Task: estimate the RPBE result for Ba₃Nb₈O₁₃ (I4/mmm) (compare: mixture).
Answer: volume calculated with the RPBE functional 14.38 Å³/atom and RPBE formation energy -2.268 eV per atom

Task: estimate the RPBE result for SbSiTa (P4/nmm) (compare: mixture).
Answer: volume calculated with the RPBE functional 18.79 Å³/atom and RPBE formation energy -0.263 eV per atom